Computed values

| Compound | Space group | System | Theory | Remark | Result |
|---|---|---|---|---|---|
| wurtzite Al0.75Sc0.25N with 2.08% Si on the cation sublattice and 2.08% C on the anion sublattice | - | stress-free, one quasi-random Al35Sc12SiCN47 cell, single domain | r2SCAN | the same calculation in r2SCAN+rVV10 missed its lab check | piezoelectric modulus d33 14.4 pm/V; piezoelectric modulus d31 -5.3 pm/V; piezoelectric modulus d15 -2.3 pm/V; d33,f of a substrate-clamped film along the c axis 9.02 pm/V |
| clean NiAl(110) | - | In atom (in C2H6In; bonded to 2 C, and to 2 Ni and 2 Al of the surface) of reacted InMe3 (split into C2H6In (on Al and Ni) and CH3 (on Al and Ni)), coverage 1.08 per nm² | PBEsol ΔSCF on r2SCAN+rVV10 geometries | not checked against measurements; other products may be lower | core-level In 3d5/2 binding-energy shift (relative to In bonded to 3 C in gaseous InMe3, after adding the adsorbate-free surface's work function) -2.00 eV |
| low quartz (SiO2) | - | tin substitutional on silicon neighboring a fluorine substitutional on oxygen, charge +1, atom: Sn with 4 O at 1.88 to 2.24 Å, part of the defect | r2SCAN ΔSCF | such values missed their lab check, which had only other elements | Sn 3d XPS chemical shift vs. Sn on the Si site (q = 0) 1.63 eV; initial-state Sn 3d binding-energy shift with respect to the Sn_Si defect with charge 0 1.78 eV; Sn 3d XPS shift due to final-state effects (referenced to tin substituting for silicon in the 0 charge state) -0.15 eV |
| Rh2Si | Pnma | (012) surface plane, outer planes as cut: Si/Si/Rh/Rh at depths of 0.0/0.2/0.4/0.5 Å, axes: 5.5 × 3.9 × 7.4 Å | rev-vdW-DF2 | not checked against measurements | surface formation energy (at mid-range chemical potentials) 2.31 J/m2; surface formation energy (Si-poor limit) 2.43 J/m2; surface formation energy (Si-rich limit) 2.18 J/m2 |
| amorphous GaZnO_x (Ga/Zn = 1/5) | - | Zn atom (bonded to 3 O; to 4 O without the defect; 2.42 Å from the defect) at an O vacancy (charge 0; the missing O was bonded to 1 Ga and 2 Zn; nearest metals Ga at 1.6 Å, Zn at 1.7 Å, Zn at 2.4 Å, Zn at 2.8 Å and Zn at 2.8 Å) | LAK on r2SCAN geometries | such values missed their lab check; a learned potential made the glass | zinc-67 quadrupolar coupling C_Q 46.4 MHz |
| aqueous-phase Si–Br scission of SiH3-Br by the OH⁻ ion | - | 3 further explicit waters, etchant at 1 mol/L, direct path with no adduct | DLPNO-CCSD(T)/CBS//B3LYP-D4 plus ωB97M-V/SMD solvation | this method missed its lab check; the change with temperature is unreliable; rough, as its top isn't a saddle | per-bond log10 TST rate (rate in s⁻¹) for 1 M etchant at T = 80 °C 7.0 |
| clean MgO(100) | - | surface O atom (bonded to 4 Mg, and to W of the adsorbate; 0.5 Å above the adsorbate-free surface's top heavy atom) beside intact adsorbed WF6, coverage 0.71 per nm² | r2SCAN on r2SCAN+rVV10 geometries | a bond of the surface opens; less sure, as electrons probably drifted into a level that the hole pulls down | Bader charge on O in the core-hole state, including the charge of the hole -0.83 e |
| reaction TiCl4(g) + 1/2 Si2Cl6(g) + 7/2 H2(g) → TiSi(s) + 7 HCl(g) | - | - | optB88-vdW//rev-vdW-DF2 | this method missed its lab check, putting depositions too far uphill | reaction energy without zero-point or thermal corrections 5.93 eV; Gibbs reaction energy at 200 °C, all gases at 1 bar each 4.54 eV; Gibbs reaction energy at 300 °C, all gases at 1 bar each 4.25 eV; Gibbs reaction energy at 400 °C, all gases at 1 bar each 3.96 eV |
| amorphous Al2O3 bearing 7.2 OH groups per square nanometer | - | O atom (bonded to H and C; donating an H bond to O) of intact adsorbed hexafluoroacetylacetone (enol), coverage 0.90 per nm² | r2SCAN ΔSCF on r2SCAN+rVV10 geometries | not checked against measurements; one small patch, and a learned potential made the glass; the surface is metastable, as it has a lower form | core-level O 1s binding-energy shift (relative to O bonded to H and C in gaseous Hhfac) -1.53 eV; initial-state part of the O 1s shift (relative to O bonded to H and C in gaseous Hhfac) -0.27 eV; final-state (screening) part of the O 1s shift (relative to O bonded to H and C in gaseous Hhfac) -1.26 eV |
| F on O's site in amorphous InGaZnO4 of low density (5.53 g/cm³) | - | at an O site originally bonded to Ga at 1.81 Å, Ga at 1.90 Å, In at 2.14 Å | HSE06 (relaxed in HSE06) | a learned potential made the glass; not checked against measurements; one site in one model; includes a lasting rearrangement of the glass | charge-state transition level (1+/1-) under the CBM -0.78 eV |
| vacancy-compensated Al-doped HfO2 (monoclinic, P21/c) with 12.5% Al on cation sites and 3.12% vacancies on O sites | - | clamped to the polar phase's (001) plane at +2% biaxial strain, in its own lowest orientation, one quasi-random Hf28Al4O62 cell | LDA | not checked against measurements | minimum pseudocubic lattice parameter 4.991 angstrom; second-longest pseudocubic lattice parameter 5.035 angstrom; long-axis lattice parameter of the pseudocubic cell 5.286 angstrom |
| gaseous Mo(NtBu)2Cl2⁻ | - | doublet, anion of: bis(tert-butylimido)dichloromolybdenum | ωB97X-D3(BJ) | - | highest Hirshfeld spin population on one tert-butylimido ligand 0.01; Hirshfeld spin population on each Cl atom 0.08 |